Computed values

When Th3ZrN4I4 in I4mm is calculated with rev-vdW-DF2, the energy of formation is -1.93 eV/atom.
We ran r²SCAN on the (100) surface of Ta3V2C5 in C2/m (17.7 Å film) and found that its work function is 4.23 eV.